Compound, Space group, System, Theory, Remark, Result
monoclinic ordered Ba0.5Sr1.5Zn, "C2/m, #12", "neutral vacancy on the Zn sublattice (V_{Zn}) (site 1 of 2), supercell of 36 atoms", DFT (PBEsol), -, DOS within ~0.4 eV of E_F 1.246 states/eV per atom
L12 CrPt3, Pm-3m, "Sn substituting for Cr, 1 in 8", r2SCAN meta-GGA, -, DOS within ~0.4 eV of E_F 1.058 states/eV per atom; degree of spin polarisation around E_F 47.79 %; largest local spin magnetic moment μ_spin 3.249 μB
MgTiPtPd, F-43m, "neutral Pt vacancy, 32-atom cell", r2SCAN meta-GGA, -, DOS within ~0.4 eV of E_F 0.688 states/eV per atom
CsTe2O6, Fd-3m, "neutral Xe interstitial, 36-atom cell", TM, "doubtful: the cells may differ in a second way, such as a distortion that only some of them made, so their differences needn't come from the stated change", DOS within ~0.4 eV of E_F 0.014 states/eV per atom
tetragonal VTiGe, "I4/mmm, #139", -, DFT (PBEsol), -, DOS within ~0.4 eV of E_F 0.629 states/eV per atom
hexagonal Pt2Ca, "P63/mmc, #194", -, HSE06 hybrid DFT, -, DOS within ~0.4 eV of E_F 0.368 states/eV per atom
rhombohedral Si6C, "R3m, #160", "neutral interstitial Si (Si_{i}), supercell of 42 atoms", DFT-LDA, -, DOS within ~0.4 eV of E_F 0.154 states/eV per atom
orthorhombic Co2Sc5As, "Fmmm, #69", -, HSE06 hybrid DFT, -, DOS within ~0.4 eV of E_F 0.670 states/eV per atom